First-principles data

pristine GaAs(110), S atom (bonded to 2 H, and to Ga of the surface) of intact adsorbed H2S, coverage 0.74 per nm²
functional: PBEsol ΔSCF on r2SCAN+rVV10 geometries
remark: not checked against measurements
S 2p3/2 chemical shift referenced to the sulfur atom bonded to 2 H in the free H<sub>2</sub>S molecule: -1.79 eV

Ge4 S3 Se1 in P-1, interstitial Li (Li<sub>i</sub>), an ordered alloy
functional: HSE06 + a hydrogenic model with r2SCAN's band mass
remark: a lower state may be missing; this method missed its lab check
(+/0) defect level above the top of the valence band: 1.61 eV
(+/0) defect level below the bottom of the conduction band: 0.03 eV